Computed values

silver subfluoride (10-10) deposited on zinc selenide (110) by r²SCAN+rVV10 (remark: this method failed a lab check: work of separation) -> separation work 1.16 J/m^2
gold (111) deposited on bismuth dioxide (100) by r²SCAN+rVV10 -> minimum interfacial distance 3.02 Å, interface dipole (ID) 1.01 eV
rhombohedral alumina (0001)/bismuth selenide (0001) junction by r²SCAN+rVV10 with HSE06 band edges -> hole barrier from the film into the substrate -1.49 eV, electron barrier from the substrate into the film 6.48 eV
NiMnSb (111) deposited on indium nitride (0001)A by r²SCAN+rVV10 (remark: this method failed a lab check: work of separation) -> separation work 2.88 J/m^2
bilayer with Mo0.75W0.25S2 on top of tungsten disulfide by HSE06 with r²SCAN's spin-orbit shift -> calculated bandgap of the bottom layer 2.04 eV, calculated bandgap of the top layer 2.06 eV
AlGaN2 (100) [wurtzite (11-20)]/Ca3BN3 (110) junction by r²SCAN+rVV10 with HSE06 band edges -> hole barrier from the film into the substrate -0.846 eV, electron barrier from the substrate into the film 2.25 eV
platinum ditelluride (0001) deposited on hexagonal molybdenum disulfide (0001) by r²SCAN+rVV10 -> minimum interfacial distance 3.46 Å, interface dipole (ID) -0.151 eV
scandium fluoride (100)/indium phosphide (100) junction, fit 2 by r²SCAN+rVV10 with HSE06 band edges -> hole barrier from the film into the substrate -4.57 eV, electron barrier from the substrate into the film 2.84 eV
Ba2MgAsP (Cmc2_1, no. 36) by DFT-r2SCAN -> calculated band gap 1.3 eV
KSmS2 (0001)/hexagonal molybdenum ditelluride (0001) junction by r²SCAN+rVV10 with HSE06 band edges (remark: 4f levels left out) -> hole barrier from the film into the substrate 0.731 eV, electron barrier from the substrate into the film 2.61 eV
RbPrSe2 (0001)/dysprosium chloride (010) junction by r²SCAN+rVV10 with HSE06 band edges (remark: 4f levels left out) -> hole barrier from the film into the substrate 4.30 eV, electron barrier from the substrate into the film 2.03 eV
In0.5625Al0.4375As0.9375Sb0.0625/Hg0.125Zn0.875S0.375Te0.625 on InAs0.3125P0.6875(110) by HSE06 + spin-orbit coupling (remark: this method failed a lab check: barrier for electrons) -> electron barrier from the first layer into the second layer 0.200 eV
Ti3InC2 MAX phase by r²SCAN+rVV10 -> work of adhesion to Zn(0001) (r2SCAN+rVV10) 3.36 J/m^2
Fm-3m Al(100) on Pm-3m KTaO3(100) by r²SCAN+rVV10 (remark: this method failed a lab check: work of separation) -> separation work 0.601 J/m^2
titanium disulfide (0001) deposited on thallium monoselenide (110) by r²SCAN+rVV10 -> separation work 0.323 J/m^2, minimum interfacial distance 3.21 Å, interface dipole (ID) 1.36 eV
Ia-3 Dy2O3(110) on Fm-3m GeTe(100) by r²SCAN+rVV10 -> separation work 0.805 J/m^2, minimum interfacial distance 1.88 Å, interface dipole (ID) -1.78 eV
zinc fluoride (101) deposited on bismuth oxide (010) by r²SCAN+rVV10 -> separation work 0.724 J/m^2, minimum interfacial distance 1.89 Å, interface dipole (ID) 0.964 eV
gold (111) deposited on barium tritelluride (100) by r²SCAN+rVV10 -> minimum interfacial distance 2.66 Å, interface dipole (ID) 0.423 eV
I-42m Ag2BaGeS4(110) on Pnma BaCu2Se2(001) by r²SCAN+rVV10 -> separation work 1.27 J/m^2, minimum interfacial distance 2.21 Å, interface dipole (ID) -0.781 eV
cadmium (0001) deposited on praseodymium (0001) by r²SCAN+rVV10 -> separation work 1.66 J/m^2, minimum interfacial distance 3.08 Å, contact potential difference Φ(film) − Φ(substrate) 0.471 eV
Lu3Pd2In3 (P-62m, no. 189) by DFT-r2SCAN -> volume per atom 22 Å^3/atom
rubidium hydride (100) deposited on tin dioxide (100) by r²SCAN+rVV10 -> separation work 0.340 J/m^2, minimum interfacial distance 2.82 Å, interface dipole (ID) -2.20 eV
interface between nickel (001) and cadmium fluoride (111) by r²SCAN+rVV10 with HSE06 band edges -> n-SBH 0.505 eV
Pnma Ca2SiO4(010) on P63/mmc AgCoO2(0001) by r²SCAN+rVV10 with HSE06 band edges -> hole barrier from the film into the substrate -2.34 eV, electron barrier from the substrate into the film 0.799 eV